Simulation summary

Au6HfZr2 [No. 12] was studied in r2SCAN, where its mean Bader charge (Hf) equals 1.89 e, its mean Bader charge (Zr) equals 1.80 e and its mean Bader charge (Au) equals -0.92 e.

Within r2SCAN, Au3Nb10RhTa2 [No. 47] is found to have a reflectance (450 nm) of 65 %, a reflectance (550 nm) of 65 %, a reflectance (633 nm) of 65 % and a reflectance (650 nm) of 66 %.

F2NpO4P [No. 59] was studied in r²SCAN+rVV10, where its nearest neighbours (P–O) equals 1.52 Å and its nearest neighbours (Np–F) equals 2.00 Å.

GaSr6Zn5 [No. 65] was studied in r2SCAN, where its elastic constant (C11) equals 59.0 GPa, its elastic constant (C12) equals 9.6 GPa, its elastic constant (C13) equals 17.8 GPa, its elastic constant (C22) equals 58.1 GPa, its elastic constant (C23) equals 18.7 GPa and its elastic constant (C33) equals 50.9 GPa.

LaI2Br [Cmcm] was studied in HSE06, where its calculated least direct gap equals 3.35 eV, its calculated band gap with spin-orbit coupling equals 2.96 eV and its calculated least direct gap with spin-orbit coupling equals 3.17 eV.

Within r2SCAN, La4Rh3 [No. 220] is found to have a reflectance (450 nm) of 53 %, a reflectance (550 nm) of 54 %, a reflectance (633 nm) of 56 % and a reflectance (650 nm) of 57 %.

Within r²SCAN+U, O8P2SrVZn [No. 2] is found to have a mean Bader charge (Sr) of 1.71 e, a mean Bader charge (Zn) of 1.40 e, a mean Bader charge (V) of 1.55 e, a mean Bader charge (P) of 3.87 e and a mean Bader charge (O) of -1.55 e.

Within r2SCAN, AuMg2N [No. 166] is found to have a nearest neighbours (Mg–N) of 2.11 Å and a nearest neighbours (Mg–Au) of 2.90 Å.

Cs3NaMg2Pb2 [Pm] was studied in HSE06, where its calculated least direct gap equals 0.54 eV, its calculated band gap with spin-orbit coupling equals 0.08 eV and its calculated least direct gap with spin-orbit coupling equals 0.34 eV.

Within r2SCAN, BaBiC2O6 [No. 15] is found to have a calculated band gap of 0.0 eV.

Cs3F5OTi [No. 107] was studied in r2SCAN, where its formation energy equals -3.3 eV/atom.

Within r²SCAN shifted to the HSE06 gap, Li7Nb8O24 [No. 1] is found to have a calculated onset above band gap of 0.09 eV, an onset of direct absorption at 10 per μm of 5.31 eV, a direct absorption at 589 nm of 0.00 per μm and an efficiency of an ideal solar cell 0.5 μm thick by direct absorption of 16.8 %.